First-principles data

rev-vdW-DF2 run on interstitially dissolved O in the subsurface region of CoAl(110) terminated by Al and Co, weakest-bound of 3 O_ads per cell (4.4 nm⁻²) taken to its lowest-energy site with depth between 2.15 and 4.3 Å, the rest remaining O_ads (remark: magnetic, but relaxed without spin) finished: h_O above the clean-surface top atomic plane = -2.28 Å, minimum O–Co interatomic distance = 1.87 Å, minimum O–Al interatomic distance = 1.88 Å, shortest distance from this oxygen atom to another oxygen atom of the layer = 3.87 Å, Bader charge of the oxygen atom = -1.58 e